compound	system	theory	remark	Cu 2p3/2 BE (vs. EF, one-point calibration to experiment) [eV]	Cu 2p3/2 core-level shift with respect to the substrate line [eV]
bare Cu(110)	surface Cu atom (bonded to 7 Cu, and to C and Al of the adsorbate; 0.1 Å above the adsorbate-free surface's top heavy atom; one of 2 alike) beside the adsorbed product of the step AlMe3 → AlMe2* + Me*, coverage 0.93 per nm²	RPBE ΔSCF on r²SCAN+rVV10 geometries	its lab check passed, but had no case like this; the product may have lower forms	932.74	-0.07